[r²SCAN] LiTl2ZnScTe4 (R3m): density ρ = 6.31 g cm⁻³, cohesive energy of the solid = 3.09 eV/atom
[r²SCAN] Be4B6O12S (P6_3mc): density ρ = 2.61 g cm⁻³, E_compound − E_competing phases = 129 meV atom⁻¹, cohesive energy of the solid = 6.38 eV/atom
[r²SCAN] Nb3Mo2ReAl2 (C2): density ρ = 9.21 g cm⁻³, E_compound − E_competing phases = 21 meV atom⁻¹, cohesive energy of the solid = 5.97 eV/atom, DOS at the Fermi level = 0.68 per eV per atom
[r²SCAN] Sr2Pb (P6_3/mmc): density ρ = 5.69 g cm⁻³, E_compound − E_competing phases = 43 meV atom⁻¹, cohesive energy of the solid = 2.81 eV/atom, DOS at the Fermi level = 0.08 per eV per atom